Simulation summary

Within SOGGA, In6AlGa3P10 [Pm] is found to have a volume of 23 A^3/atom.
Within PBEsol, MgLaAgSi2 [I-4m2] is found to have a volume of 20 A^3/atom.
Within PBEsol, Ca₂Ag₃AuSi₂S₈ [No. 3] is found to have a volume of 21 A^3/atom.
Ba₈ZnGa₂ [No. 12] was studied in PBEsol, where its volume equals 40 A^3/atom.
Within r²SCAN+rVV10, PtSn₂Nb₂S₁₀ [No. 8] is found to have a volume of 22 A^3/atom.
Ni₇PdSe₈ [No. 164] was studied in SevenNet-l3i5 (machine-learned potential), where its volume equals 16 A^3/atom.
Within r2SCAN, Ba₂MgF₆ [No. 139] is found to have a volume of 15 A^3/atom.
La2Pd2Sn [P4/mbm] was studied in PBEsol, where its volume equals 24 A^3/atom.
Ni2Cu4SnSb7 [Pm] was studied in PET-OMat-S (machine-learned potential), where its volume equals 21 A^3/atom.
Within PBEsol, Ga₅As₄Sb [No. 119] is found to have a volume of 24 A^3/atom.
Sc4Te3Se [C2/m] was studied in PBEsol, where its volume equals 23 A^3/atom.
Within PET-OMat-S (machine-learned potential), Ru2PtAl3 [Cmmm] is found to have a volume of 14 A^3/atom.